{"formula": "the reaction HCOOH* → CHOH* + O* on Mo(110) precovered with 2.7 CH2CHCH2 per nm²", "case": "1.12 nm² cell", "xc": "harmonic transition-state theory on optB88-vdW//rev-vdW-DF2", "remark": "the same calculation in rev-vdW-DF2 missed its lab check on clean surfaces' barriers", "log10 k_fwd (s⁻¹) at 200 °C": 9.0, "log10 k_fwd (s⁻¹) at 300 °C": 9.7, "log10 k_fwd (s⁻¹) at 400 °C": 10.3}
{"formula": "Zr(CH3)2(ads) → Zr(CH2)(CH3)(ads) + H(ads) on Al-terminated D023-ZrAl3(110)", "xc": "optB88-vdW//rev-vdW-DF2", "remark": "this method puts whole depositions too far uphill", "ΔE_rxn (species adsorbed separately) [eV]": 0.10}
{"formula": "wurtzite AlN", "sg": "P63mc", "case": "Be on Al's site next to Ca on Al's site, charge -1, spin 1/2, about C1 symmetry, nucleus: N with 1 Be at 1.80 Å and 3 Al at 1.88 to 1.89 Å, 2.62 Å from the atom with the most spin", "xc": "PBEsol on HSE06 geometries", "a_iso(¹⁴N) [MHz]": 12.4, "axial part b of the ¹⁴N hyperfine interaction (A∥ = a_iso + 2b) [MHz]": 7.31, "quadrupolar coupling constant C_Q for nitrogen-14 [MHz]": 0.87, "atomic spin population (Voronoi partitioning) [electrons]": 0.143}
{"formula": "tetragonal P4mm PbZr0.5Ti0.5O3(001) ferroelectric capacitor with Ir(001) electrodes under short-circuit boundary conditions", "case": "17 cation planes thick, ending in PbO, ordered alloy, fcc Ir strained to fit the film, abrupt single-domain model", "xc": "r2SCAN+rVV10", "remark": "not checked against measurements", "ratio of the out-of-plane polarization in the middle of the film to that of the bulk [%]": 102}
{"formula": "Ga/V-codoped ZrO2 in the antipolar Pbca phase, 9.38 cation% Ga and 9.38 cation% V", "case": "zero stress, one Zr26Ga3V3O64 special quasirandom structure (SQS)", "xc": "r2SCAN+rVV10", "volume/cation [Å^3]": 32.98}
{"formula": "an O vacancy with added F near the interface of SiO2 on Si0.5Ge0.5(001) strained to Si", "case": "0.3 Å into the Si0.5Ge0.5 from interface 1", "xc": "r2SCAN", "remark": "one site in one model; a metastable level in HSE06; the same calculation in HSE06 missed its lab check", "thermodynamic charge-state transition energy (+1/0) from the valence band top of Si0.5Ge0.5 [eV]": 0.22, "thermodynamic charge-state transition energy (0/-1) from the valence band top of Si0.5Ge0.5 [eV]": 0.14}
{"formula": "beta-Ga2O3", "sg": "C2/m", "case": "Be on Ga's site next to Si on Ga's site, charge 0, at a 4-fold site of Ga, C1 symmetry", "xc": "r2SCAN", "interatomic distance d_Si–O from the defect Si, averaged over 4 adjacent O atoms [Å]": 1.657, "interatomic distance d_Be–O from the defect Be, averaged over 2 adjacent O atoms [Å]": 1.657, "net spin magnetic moment [μB]": 0}
{"formula": "Ge", "case": "(Sn(Ge)–H(i)) defect complex, at the measured lattice, charge 0, spin 1/2, about C3v symmetry, nucleus: Ge with 4 Ge at 2.44 to 2.45 Å and 1 H at 2.77 Å, 3.97 Å from the atom with the most spin, mean of 3 alike", "xc": "DD-PBE0 on HSE06 geometries", "remark": "this charge is never the stable one; sensitive to the k-mesh", "atomic spin population (Voronoi partitioning) [electrons]": 0.042}
{"formula": "bare C54-TiSi2(001)", "case": "N atom (bonded to H, C and Si) of intact adsorbed SiH2(NHtBu)2, coverage 0.64 per nm²", "xc": "RPBE ΔSCF on r2SCAN+rVV10 geometries", "remark": "its lab check passed, but had no case like this; the thin slab distorts; the surface is metastable, as it has a lower form; at best metastable, as a reacted form is lower", "E_B(N 1s) (E_F = 0, calibrated to one experimental line) [eV]": 398.56}
{"formula": "tetragonal P4mm KNbO3(001) ferroelectric capacitor with V(001) electrodes under short-circuit boundary conditions", "case": "16 cation planes thick, ending in NbO2 below and KO above, bcc V strained to fit the film, abrupt single-domain model, polarized away from the top interface, reached by spontaneous reversal from the opposite polarity, planes counted from the interface that the polarization points away from", "xc": "r2SCAN+rVV10", "remark": "not checked against measurements; the electrode is strained by up to 5.8%", "out-of-plane polar cation–anion displacement in cation layer 7 [Å]": 0.12, "out-of-plane polar cation–anion displacement in cation layer 8 [Å]": 0.17, "out-of-plane polar cation–anion displacement in cation layer 9 [Å]": 0.11, "out-of-plane polar cation–anion displacement in cation layer 10 [Å]": 0.16, "out-of-plane polar cation–anion displacement in cation layer 11 [Å]": 0.10, "out-of-plane polar cation–anion displacement in cation layer 12 [Å]": 0.15}
{"formula": "bare anatase TiO2(101)", "case": "reaction Ti* + NbCl5(g) → [1 Nb in Ti's place, with 1 Cl adsorbed]* + TiCl4(g) at a top Ti atom (originally bonded to 5 O), simulation cell with a 1.55 nm² cross-section parallel to the surface", "xc": "r2SCAN+rVV10", "remark": "not checked against measurements", "conversion reaction energy [eV]": -0.91}
{"formula": "ZrSiO4", "sg": "I41/amd", "case": "P on Si's site next to interstitial H, charge 0, Cs symmetry, local vibrational mode: the 5th highest of 5, in a phonon gap", "xc": "r2SCAN", "fractional contribution to the kinetic energy of the mode from one oxygen atom located 1.63 Å from the defect phosphorus": 0.40, "fractional contribution to the kinetic energy of the mode from one oxygen atom located 1.67 Å from the defect phosphorus": 0.26, "fraction of the mode's kinetic energy localized on the defect's P atom": 0.15, "fractional contribution to the mode's kinetic energy from the larger contributor of 2 oxygen atoms 1.61 Å from the defect's phosphorus": 0.04, "kinetic energy distribution (KED) fraction for the more weakly contributing of 2 O atoms located 1.61 Å from the defect P": 0.04}